Calculated properties

Task: estimate the r²SCAN result for TaRhPd (Cmcm).
Answer: imaginary part of the dielectric constant due to interband transitions at 3 eV 25 and imaginary part of the dielectric constant due to interband transitions at 5 eV 14

Task: estimate the r²SCAN+rVV10 result for Ge4Sb2Te7 (R-3m, no. 166).
Answer: energy offset between the first and second valence bands 0.16 eV

Task: estimate the r²SCAN+rVV10 result for Sn4AsTe3 (P4/mmm).
Answer: calculated fundamental gap including spin–orbit effects 0.00 eV

Q: What does r²SCAN give for Ta2PdGa3 (P63/mmc, no. 194)?
A: The imaginary part of the dielectric constant due to interband transitions at 3 eV is 16 and the imaginary part of the dielectric constant due to interband transitions at 5 eV is 15.

Q: What does r²SCAN give for TiCo6Sn6 (P6/mmm, no. 191)?
A: The magnitude of the Ti spin magnetic moment with spin-orbit coupling is 1.17 μ_B and the magnitude of the Co spin magnetic moment with spin-orbit coupling is 1.34 μ_B.

Task: estimate the r²SCAN+rVV10 shifted to the HSE06 gap result for CsAg2SnCl8 (P-1, no. 2).
Answer: long-wavelength refractive index 3.02, high-frequency dielectric constant 9.10, refractive index at 589 nm 1.51, long-wavelength birefringence 2.353, optical anisotropy Δn (589 nm) 1.172 and direct optical absorption onset E_onset at 1 μm⁻¹ 0.74 eV

Q: What does r²SCAN give for ScPdSn2 (I4/mmm, no. 139)?
A: The mean net atomic charge of Sc from Bader analysis is 1.52 e, the mean net atomic charge of Pd from Bader analysis is -0.90 e and the mean net atomic charge of Sn from Bader analysis is -0.31 e.

Task: estimate the r²SCAN+rVV10 result for C6H8N10O11 (P-1, no. 2).
Answer: mean net atomic charge of C from Bader analysis 0.96 e, mean net atomic charge of H from Bader analysis 0.51 e, mean net atomic charge of O from Bader analysis -0.57 e and mean net atomic charge of N from Bader analysis -0.36 e

Q: What does r²SCAN give for Ti7As2S2 (Imm2)?
A: The single-crystal elastic constant C11 is 236 GPa, the single-crystal elastic constant C12 is 114 GPa, the single-crystal elastic constant C13 is 102 GPa, the single-crystal elastic constant C22 is 233 GPa, the single-crystal elastic constant C23 is 89.9 GPa and the single-crystal elastic constant C33 is 266 GPa.

Q: What does r²SCAN give for YGaAl (Pnma, no. 62)?
A: The imaginary part of the dielectric constant due to interband transitions at 0.5 eV is 42, the imaginary part of the dielectric constant due to interband transitions at 0.75 eV is 37, the imaginary part of the dielectric constant due to interband transitions at 1 eV is 32, the imaginary part of the dielectric constant due to interband transitions at 1.25 eV is 25, the imaginary part of the dielectric constant due to interband transitions at 1.5 eV is 24 and the imaginary part of the dielectric constant due to interband transitions at 2 eV is 23.

Q: What does r²SCAN give for PdNb4Se8 (P63/mmc)?
A: The N_4d(EF) of Pd in states/(eV·Pd atom) is 1.33, the N_4d(EF) of Nb in states/(eV·Nb atom) is 1.05 and the N_4p(EF) of Se in states/(eV·Se atom) is 0.32.

Q: What does r²SCAN shifted to the HSE06 gap give for KCuFeSe2 (I-4m2, no. 119)?
A: The refractive index for 589 nm light polarised normal to the c axis is 2.63 and the index of refraction for c-polarized light (589 nm) is 2.45.